First-principles data

cesium potassium zinc arsenide (Cs2K2ZnAs2) (space group R-3m, rhombohedral) was studied in r²SCAN, where its formation energy equals -0.6 eV per atom. Al2 Ga3 N4 P1 (space group Cm, monoclinic) was studied in r²SCAN, where its formation energy equals -0.8 eV per atom. intermetallic Zr2Mg (space group I4/mmm, tetragonal) was studied in PBEsol, where its formation energy equals 0.0 eV per atom. Pb3 S1 Se2 (space group C2/m, monoclinic) was studied in PBEsol, where its formation energy equals -0.5 eV per atom. Within WC, intermetallic YCu4Ag (space group F-43m, cubic) is found to have a formation energy of -0.3 eV per atom. Within HSE06, barium strontium calcium arsenide (Ba2SrCa3As6) (space group R32, rhombohedral) is found to have a formation energy of -1.2 eV per atom. intermetallic HfRuIrTl (space group F-43m, cubic) was studied in LDA, where its formation energy equals -0.3 eV per atom. Within r2SCAN+D3(BJ)+SOC, silver titanium fluoride (Ag3TiF7) (space group Cm, monoclinic) (remark: doubtful: it includes the strain energy of another functional's geometry) is found to have a formation energy of -2.3 eV per atom. Within r²SCAN, radium lutetium bismuth oxide (Ra2LuBiO6) (space group Fm-3m, cubic) is found to have a formation energy of -2.6 eV per atom. calcium gallium silicide (Ca2GaSi) (space group Amm2, orthorhombic) was studied in PET-MAD-S 1.6 (machine-learned potential), where its formation energy equals -0.6 eV per atom. Al1 B3 Ga1 N5 (space group R3m, rhombohedral) was studied in r²SCAN, where its formation energy equals -0.9 eV per atom. vanadium thallium fluoride (VTl2F4) (space group I4/mmm, tetragonal) was studied in LDA (remark: doubtful: it includes the strain energy of another functional's geometry), where its formation energy equals -2.1 eV per atom. C1 Ge4 Si5 (space group R3m, rhombohedral) was studied in LDA (remark: doubtful: it includes the strain energy of another functional's geometry), where its formation energy equals 0.2 eV per atom. Within PET-OMat-S (machine-learned potential), Zr2Ge (space group I4/mcm) is found to have a formation energy of -0.7 eV per atom. scandium gallium oxide (ScGaO3) (space group Pcca, orthorhombic) was studied in PBEsol, where its formation energy equals -2.7 eV per atom. intermetallic BaPtPb3 (space group I4mm, tetragonal) was studied in LDA, where its formation energy equals -0.5 eV per atom.